We ran r2SCAN on chromium-site titanium in monoclinic TaCrCa₂O₆ (No. 12) (1 out of 4) (remark: not the ground state; doubtful) and found that its substitution energy is -1.63 eV.
When bismuth-site tin in rhombohedral Mn₂InBiO₆ (No. 146) (1 out of 4) is calculated with vdW-DF-C09 (remark: doubtful: it includes the strain energy of another functional's geometry), the substitution energy is 0.44 eV.
When barium-site potassium in orthorhombic Sn₃Au₄Ba₂Sb (No. 21) (1 out of 6) is calculated with SG4 (remark: doubtful: it includes the strain energy of another functional's geometry), the substitution energy is 1.85 eV.
We ran HSE06 on N substituting for O in Ti3SiO (Cmcm) (1 in 6) (remark: doubtful: it includes the strain energy of another functional's geometry) and found that its substitution energy is 1.41 eV.
When vanadium-site gallium in kagome-staircase nickel orthovanadate (1 out of 4) is calculated with r2SCAN, the substitution energy is 4.79 eV.
When sulfur-site selenium (next to 1 Ge) in orthorhombic Ag₂GeS₃ (No. 36) (1 out of 24) is calculated with r²SCAN+SOC (remark: doubtful: it includes the strain energy of another functional's geometry), the substitution energy is 0.21 eV.
We ran BEEF-vdW on niobium-site yttrium in alpha-Pd₃Nb (1 out of 9) (remark: doubtful: it includes the strain energy of another functional's geometry) and found that its substitution energy is -1.64 eV.
When magnesium-site bismuth (site 1 of 3) in monoclinic Zn₂CdMg₃S₆ (No. 8) (1 out of 9) is calculated with LDA (remark: doubtful: it includes the strain energy of another functional's geometry), the substitution energy is 4.17 eV.
When silicon-site gallium in orthorhombic ZnCu₂SiS₂Se₂ (No. 42) (1 out of 4) is calculated with OFR2 (remark: doubtful: it includes the strain energy of another functional's geometry), the substitution energy is -0.28 eV.
We ran HSE06 on cadmium-site silver in trigonal CdCuNaS₂ (No. 156) (1 out of 9) (remark: doubtful) and found that its substitution energy is 1.47 eV.
We ran optB88-vdW on aluminum-site cadmium (site 2 of 4) in rhombohedral Zr₂HfAl₄C₆ (No. 160) (1 out of 16) (remark: doubtful: it includes the strain energy of another functional's geometry) and found that its substitution energy is 3.65 eV.
We ran r2SCAN on selenium-site arsenic (next to 1 Cd and 3 Hg) in trigonal Hg₂Cd₂Se₃Te (No. 156) (1 out of 12) and found that its substitution energy is 1.41 eV.
We ran r2SCAN on magnesium-site silver in wolframite-type magnesium tungstate (1 out of 4) and found that its substitution energy is 6.90 eV.
When sodium-site lead in orthorhombic AgNa₂P (No. 63) (1 out of 16) is calculated with PBEsol+D3(BJ) (remark: doubtful: it includes the strain energy of another functional's geometry), the substitution energy is 1.36 eV.
We ran r2SCAN on silicon-site platinum in C40 molybdenum disilicide (1 out of 18) and found that its substitution energy is 0.91 eV.
We ran HSE06 on As substituting for Te in PbCdSeTe (R3m) (1 in 7) (remark: doubtful: it includes the strain energy of another functional's geometry) and found that its substitution energy is 2.10 eV.